DFT results

With HSE06 on r2SCAN geometries, we obtain for an In atom (with a share of the trapped electrons; neighbours O at 2.20, 2.21, 2.24, 2.40 and 2.54 Å; nearest metal Ga at 2.70 Å; 1.65 Å from the defect) at an O vacancy (charge 0; the missing O was bonded to 1 In and 2 Ga; nearest metals Ga at 1.6 Å, In at 1.6 Å, Ga at 2.7 Å, Ga at 3.0 Å and In at 3.2 Å) in a-In-Ga-O (cation ratio In:Ga = 1:1) (remark: such values missed their lab check, which had only other elements; a learned potential made the glass) a ¹¹⁵In quadrupolar coupling constant C_Q of 302 MHz and an EFG tensor asymmetry of 0.59.
Calculations on an In atom (bonded to 4 O at 2.03 to 2.08 Å) in low-density amorphous InGaZnO4 (5.24 g/cm³) (quenched structure 8, no defects) with LAK on r2SCAN geometries (remark: such values missed their lab check, which had only other elements; a learned potential made the glass) yield a ¹¹⁵In quadrupolar coupling constant C_Q of 254 MHz.
Calculations on an In atom (bonded to 5 O; 2.94 Å from the defect) at an O vacancy (charge +2; the missing O was bonded to 2 In and 1 Ga; nearest metals Ga at 2.0 Å, In at 2.0 Å, In at 2.9 Å, In at 3.4 Å and Ga at 3.5 Å) in a-In–Ga–Zn–O with cation ratio In:Ga:Zn = 1:2:1 with LAK on r2SCAN geometries (remark: such values missed their lab check, which had only other elements; a learned potential made the glass; includes a lasting rearrangement of the glass; the sign means little, as η is near 1) yield a ¹¹⁵In quadrupolar coupling constant C_Q of 130 MHz.
With r2SCAN with semicore states, we obtain for an In atom (bonded to 6 O at 2.10 to 2.30 Å) in a-In–Ga–Zn–O with cation ratio In:Ga:Zn = 1:1:2 (quenched structure 1, no defects) (remark: such values missed their lab check, which had only other elements; a learned potential made the glass) a ¹¹⁵In quadrupolar coupling constant C_Q of 193 MHz.
Calculations on an In atom (bonded to 5 O; to 6 O without the defect; 3.89 Å from the defect) at an O vacancy (charge +2; the missing O was bonded to 2 In and 1 Ga; nearest metals Ga at 1.9 Å, In at 2.2 Å, In at 2.2 Å, In at 3.4 Å and In at 3.8 Å) in a-In–Ga–Zn–O with cation ratio In:Ga:Zn = 3:1:1 with r2SCAN meta-GGA (remark: such values missed their lab check, which had only other elements; a learned potential made the glass; includes a lasting rearrangement of the glass) yield a ¹¹⁵In quadrupolar coupling constant C_Q of -315 MHz and an EFG tensor asymmetry of 0.45.
With r2SCAN meta-GGA, we obtain for an In atom (bonded to 6 O; 3.60 Å from the defect) at interstitial H (charge -1; as a hydroxyl; nearest metals Zn at 2.4 Å, Ga at 2.9 Å, In at 2.9 Å, In at 2.9 Å and In at 3.0 Å) in a-In–Ga–Zn–O with cation ratio In:Ga:Zn = 2:1:1 (remark: such values missed their lab check, which had only other elements; a learned potential made the glass; it may ionize in a larger cell; metals trap two of the electrons, and in HSE06 such forms are almost never as stable as charge +1) a ¹¹⁵In quadrupolar coupling constant C_Q of 225 MHz and an EFG tensor asymmetry of 0.68.
Calculations on an In atom (bonded to 6 O; to 5 O without the defect; 3.31 Å from the defect) at an O vacancy holding one H (charge +1; as H on metal; the missing O was bonded to 3 In; nearest metals In at 1.6 Å, In at 2.2 Å, In at 2.4 Å, In at 3.1 Å and In at 3.8 Å) in In2O3 with an amorphous structure with LAK on r2SCAN geometries (remark: such values missed their lab check, which had only other elements; a learned potential made the glass; includes a lasting rearrangement of the glass) yield a ¹¹⁵In quadrupolar coupling constant C_Q of 148 MHz.
Calculations on an In atom (bonded to 6 O; to 5 O without the defect; 2.79 Å from the defect) at interstitial H (charge -1; as a hydroxyl; nearest metals In at 2.5 Å, In at 2.8 Å, In at 2.8 Å, In at 3.1 Å and In at 3.4 Å) in amorphous In-Zn oxide (In:Zn = 2:1) with r2SCAN meta-GGA (remark: such values missed their lab check, which had only other elements; a learned potential made the glass; metals trap two of the electrons, and in HSE06 such forms are almost never as stable as charge +1; includes a lasting rearrangement of the glass) yield a ¹¹⁵In quadrupolar coupling constant C_Q of 183 MHz and an EFG tensor asymmetry of 0.57.